crystal	space group	case	method	remark	result
tetragonal IrRh₄(110)	I4/m, tetragonal	12.7 Å film	HSE06	doubtful: it includes the strain energy of another functional's geometry	surface energy 2.83 J/m2
rhombohedral PtAuAg₂(112̄0)	R3̄m, rhombohedral	7.0 Å film	optB88-vdW	doubtful	density of states within about 0.2 eV of the Fermi level 0.368 states/eV per atom
monoclinic Bi₃PS₃(010)	P2₁/m, monoclinic	8.1 Å film	N12-SX	-	electron affinity 3.94 eV
Zn5TeS2Se2	P1	-	WC	doubtful: it includes the strain energy of another functional's geometry	energy of mixing from Zn5S3Se2 and Zn5Te3Se2 in the C2 structure 14.46 meV/atom